Computed values

one S atom on free-standing monolayer 1H-MoS2 with O in place of one S of the upper face by rev-vdW-DF2 on r²SCAN+rVV10 geometries (remark: r2SCAN+rVV10 missed the one such barrier measured; bonds of the sheet break open; the guest pulls one of the sheet's atoms from its place; changing places with one of the sheet's atoms may be far easier; partly strain, at r2SCAN+rVV10's lattice constant) -> energy of the penetration transition state with respect to the isolated atom 2.89 eV, transition-state energy for passing through, relative to an adatom on the pristine sheet 5.02 eV
amorphous gallium zinc oxide with an atomic Ga:Zn ratio of 1:2, O atom (of a hydroxyl; neighbours Zn at 2.00 Å (which has 4 O), Zn at 2.06 Å (4 O), Ga at 2.12 Å (3 O); H at 0.996 Å; 1.0 Å from the defect) at interstitial H (charge -1; as a hydroxyl; nearest metals Zn at 2.5 Å, Ga at 2.5 Å, Zn at 2.6 Å, Ga at 2.7 Å and Zn at 2.8 Å) by HSE06 on r²SCAN geometries (remark: such values missed their lab check; a learned potential made the glass; it may ionize in a larger cell; metals trap two of the electrons, and in HSE06 such forms are almost never as stable as charge +1) -> electric quadrupole coupling constant C_Q of the O-17 nucleus -4.04 MHz, asymmetry ηQ of the quadrupole coupling tensor 0.38
an extra Ti atom in organosilicate glass (SiCOH) with one methyl group to each Si, charge +2, Fermi level at mid-gap, mean over cells' lowest sites by r2SCAN meta-GGA (remark: not checked against measurements; the glass is a bond-switching model) -> incorporation energy with respect to bulk Ti 2.41 eV, solution energy relative to an isolated Ti atom -2.23 eV
vitreous La₂Si₂O₇, reaction Si-O + H2 → Si-H + H-O of one molecule with one Si-O bond, single typical site, bond length 1.61 Å, target Si coordination: 4 O, leaving O coordination: 1 Si and 2 La, angles to the bond at O: 95°, 139° by PBE0-D3(BJ) on r²SCAN+rVV10 geometries (remark: the same calculation in r2SCAN+rVV10 missed its lab check on reaction energies; a learned potential made the glass; other bonds change too; the search is unsure in glasses with a metal; the attacked bond doesn't fully break) -> E(product) − E(empty glass) − E(free molecule) 1.33 eV
amorphous In-Ga-Zn oxide (In:Ga:Zn = 1:3:6), O atom (bonded to 1 Ga and 3 Zn at 1.92 to 2.09 Å), defect-free, quenched sample 7 by LAK on r²SCAN geometries (remark: such values missed their lab check; a learned potential made the glass) -> electric quadrupole coupling constant C_Q of the O-17 nucleus 2.16 MHz
BP (F4̄3m, cubic), substitutional Mn on the B site at the P-core 30° Shockley partial, Burgers vector 1/6⟨112⟩, line along ⟨110⟩, glide plane (111), core structure: glide set, with its core atoms paired along the line, one defect per 12.8 Å of line by r2SCAN meta-GGA (remark: this method missed its lab check in Si) -> defect–dislocation interaction energy at EF = Eg/2 above the VBM, attraction counted as positive, charge 0 at the core and -1 in bulk 1.93 eV, segregation energy to the dislocation for charge state 0, sign chosen so that positive means attraction 1.78 eV, segregation energy to the dislocation for charge state -1, sign chosen so that positive means attraction 1.79 eV
zinc-blende GaAs (F-43m), As on Ga's site next to B on Ga's site, charge +1, spin 1/2, about Cs symmetry, nucleus: As with 3 Ga at 2.46 to 2.47 Å and 1 As at 2.57 Å, 4.5 Å from the atom with the most spin by DD-PBE0 on HSE06 geometries (remark: the isotropic part lacks core polarization) -> ⁷⁵As isotropic hyperfine coupling constant a_iso 195 MHz, ⁷⁵As anisotropic HFCC (A∥ − A_iso)/2 65.2 MHz
low-cristobalite SiO₂(101) with 4.9 single silanol groups per square nanometre, reaction O-Mn(EtCp)* + NH3 → O-Mn(NH2)* + EtCpH (co-reactant's ligand exchange; following O-H* + Mn(EtCp)2 → O-Mn(EtCp)* + EtCpH; the grafted Mn is bonded to one O and one OH of the surface), in-plane supercell area 1.63 nm² by transition-state theory on RPBE//r²SCAN+rVV10 (remark: r2SCAN+rVV10 missed its lab check on barriers; a lower path may exist) -> log₁₀ of the first-order rate constant for reaction from the adsorbed state, in s⁻¹, at 300 °C 4.2, log₁₀ of the first-order rate constant for reaction from the adsorbed state, in s⁻¹, at 400 °C 5.4